Calculated properties

## η-AuSn4 in Ccce, +4.5% shear strain between [100] and [010]
PBEsol results
remark: doubtful
strain energy: 0.173 meV/atom

## trigonal ZrMo2O8 in P-3m1, No. 164, +1% uniaxial strain along [1-100]
rev-vdW-DF2 results
strain energy: 0.318 meV/atom
uniaxial stress (tension positive): 0.665 GPa

## TGG (Tb3Ga5O12)
PBEsol+SOC results
maximum site-projected spin moment: 5.753 Bohr magnetons
magnitude of the largest atomic orbital magnetic moment: 1.608 Bohr magnetons

## tetragonal Sc3Ru2Ga in P4/mmm, No. 123, +2% biaxial strain in the (001) plane, other dimensions held
r²SCAN results
average nearest-neighbor distance: 2.804 Å
shortest Sc–neighbor distance in the first coordination shell: 2.755 Å
largest Sc–ligand distance in the first coordination shell: 3.560 Å

## triclinic Zr4ZnCdO in P-1, No. 2
HSE06 results
atomic volume: 18.5 A^3/atom

## U2Cu4Bi5 in I4/mmm
PBEsol results
remark: not the ground state
DOS within ~0.4 eV of EF: 1.373 states/eV per atom
spin polarisation near the Fermi level: 69.67 %
maximum site-projected spin moment: 2.098 Bohr magnetons

## Sc3Au2Cu in P-3m1
HSE06 results
atomic volume: 18.9 A^3/atom

## tetragonal RbMg4As3 in P4/mmm, No. 123
HSE06 results
effective mass of electrons: 0.36 m₀